Computed values

When a trigonal GaAl2N2P(11-20) slab in P3m1 (6.7 Å slab) is calculated with HISS (remark: doubtful: it includes the strain energy of another functional's geometry), the surface energy is 0.81 J/m2.

We ran r2SCAN on a rhombohedral Ag4In(10-11) slab in R-3m (5.1 Å slab) and found that its surface energy is 0.73 J/m2.

When an orthorhombic BaPtZn3(010) slab in Cmc21 (18.0 Å slab) is calculated with r2SCAN (remark: doubtful: the cells may differ in a second way, such as a distortion that only some of them made, so their differences needn't come from the stated change), the surface energy is 0.56 J/m2.

When a tetragonal Sc5Ni4Zn(110) slab in P4/mmm (4.5 Å slab) is calculated with PBEsol, the surface energy is 1.37 J/m2.

We ran r2SCAN on a tetragonal ZrTaSi(100) slab in P4/nmm (5.7 Å slab) and found that its surface energy is 2.56 J/m2.

We ran HSE06 on the (100) surface of FeCuAl in P4/nmm (4.4 Å film) (remark: doubtful: it includes the strain energy of another functional's geometry) and found that its surface energy is 1.80 J/m2.

We ran LDA on an orthorhombic Sr2Au2Al(100) slab in Fdd2 (10.8 Å slab) (remark: doubtful: it includes the strain energy of another functional's geometry) and found that its surface energy is 1.01 J/m2.

When a monoclinic Cs2SrZn2S4(010) slab in C2/m (4.1 Å slab) is calculated with HISS (remark: doubtful: it includes the strain energy of another functional's geometry), the surface energy is 0.41 J/m2.

When an orthorhombic Ag2SiTe3(010) slab in Cmc21 (11.4 Å slab) is calculated with HSE06, the surface energy is 0.18 J/m2.

We ran HSE06 on a monoclinic Y2FeC2(001) slab in C2/m (22.5 Å slab) (remark: doubtful: it includes the strain energy of another functional's geometry) and found that its surface energy is 1.90 J/m2.

We ran BEEF-vdW on a rhombohedral Mg4Au3Cu(11-20) slab in R-3m (11.4 Å slab) (remark: doubtful: it includes the strain energy of another functional's geometry) and found that its surface energy is 0.87 J/m2.

When a cubic Co4CuSe8(001) slab in F-43m (14.6 Å slab) is calculated with MACE-MPA-0 (machine-learned potential), the surface energy is 0.43 J/m2.

We ran HISS on a hexagonal V2ZnN(10-10) slab in P63/mmc (12.4 Å slab) (remark: doubtful: it includes the strain energy of another functional's geometry) and found that its surface energy is 2.65 J/m2.

When an orthorhombic CaRhZn(010) slab in Pnma (4.4 Å slab) is calculated with LDA (remark: doubtful: it includes the strain energy of another functional's geometry), the surface energy is 1.29 J/m2.

We ran HSE06 on a cubic Ti2MoCu(110) slab in Fm-3m (4.3 Å slab) (remark: doubtful: it includes the strain energy of another functional's geometry) and found that its surface energy is 2.13 J/m2.

When a tetragonal CaNi4Si2(001) slab in P42/mnm (9.0 Å slab) is calculated with r2SCAN, the surface energy is 1.97 J/m2.

We ran PET-MAD-S 1.6 (machine-learned potential) on a rhombohedral MgHf2C(11-20) slab in R3m (8.1 Å slab) and found that its surface energy is 2.14 J/m2.

We ran r2SCAN on an orthorhombic Hf3ZnO(110) slab in Cmcm (6.4 Å slab) and found that its surface energy is 2.06 J/m2.

We ran PBEsol on a monoclinic SrBiF5(110) slab in C2/c (8.4 Å slab) and found that its surface energy is 0.33 J/m2.

When a hexagonal TiNi2(10-10) slab in P63/mmc (12.2 Å slab) is calculated with r2SCAN+rVV10, the surface energy is 2.66 J/m2.

We ran r2SCAN on an orthorhombic ScInMnSe3(110) slab in Cmcm (11.1 Å slab) (remark: not the ground state; doubtful: it includes the strain energy of another functional's geometry) and found that its surface energy is 0.43 J/m2.

We ran HSE06 on the (11-20) surface of MgZr3Rh4 in R-3m (4.6 Å film) (remark: doubtful: it includes the strain energy of another functional's geometry) and found that its surface energy is 1.57 J/m2.

We ran PBEsol on the (10-10) surface of MgCu5 in R32 (5.2 Å film) and found that its surface energy is 1.61 J/m2.

We ran r2SCAN on the (311) surface of Cr in Im-3m (6.4 Å film) and found that its surface energy is 3.98 J/m2. Experiment gives Cr (Im-3m) a mean surface energy of 2.3 J/m² (solid at melting point).